| Crystal | Space group | System | Functional | Remark | Result |
|---|---|---|---|---|---|
| cubic aluminum arsenide (AlAs) | F-43m | V_Al defect at the 90° Shockley partial with Al core, Burgers vector 1/6⟨112⟩, line along ⟨110⟩, glide plane (111), core structure: glide set, with the double-period reconstruction, one defect per 16.1 Å of line | HSE06 on r2SCAN geometries | not checked against measurements | most stable charge state at the dislocation core with the Fermi level at mid-gap 1 e; most stable charge state in the bulk with the Fermi level at mid-gap -2 e; (+3/+1) transition level above the bulk valence band maximum for the defect in bulk material 0.50 eV; (+1/-1) transition level above the bulk valence band maximum for the defect in bulk material 0.79 eV; (-1/-2) transition level above the bulk valence band maximum for the defect in bulk material 1.03 eV; (-2/-3) transition level above the bulk valence band maximum for the defect in bulk material 1.37 eV |
| single Be impurity in carbon-doped silicon oxide (SiCOH) with 25% CH2 bridging | - | EF = Eg/2 above the VBM | HSE06 on r2SCAN geometries | not checked against measurements; the glass is a bond-switching model; no lower charge was tried | most stable charge state 0.00 e |
| cubic gallium arsenide (GaAs) | F-43m | substitutional Bi on the As site at the As-core vacancy-type Frank partial, b = 1/3⟨111⟩, line direction ⟨110⟩, stacking fault on (111), lowest-energy core structure found, one defect per 16.0 Å of dislocation line | HSE06 on r2SCAN geometries | not checked against measurements | most stable charge state at the dislocation core with the Fermi level at mid-gap 0.00 e; most stable charge state in the bulk with the Fermi level at mid-gap 0.00 e; charge transition level ε(+2/0) at the dislocation core, relative to the bulk VBM 0.60 eV |
| cubic Si | Fd-3m | Pt interstitial at the 90° Shockley partial dislocation, Burgers vector 1/6⟨112⟩, line along ⟨110⟩, glide plane (111), core structure: glide set, with the double-period reconstruction, one defect per 15.4 Å of line | HSE06 on r2SCAN geometries | not checked against measurements | most stable charge state at the dislocation core with the Fermi level at mid-gap 0.00 e; most stable charge state in the bulk with the Fermi level at mid-gap 0.00 e |
| interstitial Ag in organosilicate glass (SiCOH) with a methyl-to-Si ratio of 1 | - | EF = Eg/2 above the VBM | HSE06 on r2SCAN geometries | not checked against measurements; the glass is a bond-switching model | most stable charge state 1 e |
| an extra Ir atom in amorphous SiO2 of ordinary density, built by bond switching | - | Fermi level at mid-gap | r2SCAN | not checked against measurements; the glass is a bond-switching model | most stable charge state 0.00 e |
| cubic cadmium telluride (CdTe) | F-43m | interstitial Na atom at the Cd-core interstitial Frank partial, b = 1/3⟨111⟩, line direction ⟨110⟩, stacking fault on (111), lowest-energy core structure found, one defect per 18.5 Å of dislocation line | HSE06 on r2SCAN geometries | not checked against measurements | stable q (core site, EF 65% of the way from VBM to CBM) 1 e; stable q (bulk site, EF 65% of the way from VBM to CBM) 1 e |
| amorphous Si2N2O with one added Pt atom | - | EF = Eg/2 above the VBM | PBEsol on r2SCAN geometries | not checked against measurements; a learned potential made the glass; the guest binds to a flaw of the glass in some cells | most stable charge state 0.00 e |